First-principles data

lanthanum yttrium aluminum oxide (La2YAlO6) (R-3) by DFT (PBEsol) -> energy of formation -3.4 eV per atom
Mn3Zn intermetallic (I4/mmm) by PET-OMat-S (machine-learned potential) -> energy of formation 0.1 eV per atom
Ca2ScCoO5 (Ima2) by PBE+U -> energy of formation -2.9 eV per atom
A15 AuTa3 by PET-OMat-S (machine-learned potential) -> energy of formation -0.1 eV per atom
simple cubic BaBiO3 by RPBE -> energy of formation -1.7 eV per atom
Mo2S5SeTa, sheet by PET-OMat-S (machine-learned potential) -> energy of formation -0.9 eV per atom
MnFe3 (P-6m2) by MACE-MPA-0 (machine-learned potential) -> energy of formation 0.0 eV per atom
ordered Sn0.5Si0.5O2 (P-3m1) by DFT-LDA (remark: doubtful: it includes the strain energy of another functional's geometry) -> energy of formation -2.1 eV per atom
GeSb4Si2 (P21/m) by SCAN (remark: doubtful: it includes the strain energy of another functional's geometry) -> energy of formation 0.4 eV per atom
La2FeAlO6 (P4/mmm) by DFT (PBE) -> energy of formation -2.8 eV per atom
ZrMoRu2N2 (P4mm) by DFT-LDA -> energy of formation 0.0 eV per atom
C2N2VZr3 (R3m) by DFT (PBEsol) -> energy of formation -1.3 eV per atom
lithium dysprosium sulfide (LiDyS2) (R-3m) by DFT (PBE) -> energy of formation -1.8 eV per atom
indium gallium aluminum nitride (InGa3Al2N6) (P-4m2) by r2SCAN meta-GGA (remark: doubtful: it includes the strain energy of another functional's geometry) -> energy of formation -0.8 eV per atom
TiNbCo4 intermetallic (F-43m) by revPBE (remark: doubtful: the cell isn't fully relaxed) -> energy of formation -0.2 eV per atom
RuNi2AgAl4 intermetallic (P4/mmm) by revTPSS (remark: doubtful: it includes the strain energy of another functional's geometry) -> energy of formation -0.5 eV per atom
strontium titanium tantalum oxide (Sr2TiTaO6) (P4/mmm) by DFT (PBE) -> energy of formation -3.1 eV per atom
ordered W0.5Mo0.5Al5 (P312) by LAK (remark: doubtful: it includes the strain energy of another functional's geometry) -> energy of formation -0.2 eV per atom
sodium magnesium gallium germanide (NaMgGa2Ge2) (P3m1) by DFT (PBEsol) -> energy of formation -0.1 eV per atom
barium zirconium niobium oxide (Ba2ZrNbO6) (Fm-3m) by LAK (remark: doubtful: it includes the strain energy of another functional's geometry) -> energy of formation -3.4 eV per atom
strontium scandium titanium oxide (SrSc2TiO6) (R32) by revPBE (remark: doubtful: it includes the strain energy of another functional's geometry) -> energy of formation -2.9 eV per atom
Al2Ga2N3P (Cm) by DFT (PBE) -> energy of formation -0.6 eV per atom
TiWCo4 intermetallic (F-43m) by r2SCAN meta-GGA (remark: doubtful: it includes the strain energy of another functional's geometry) -> energy of formation 0.0 eV per atom
CoCrSeTe, sheet by DFT-LDA -> energy of formation 0.0 eV per atom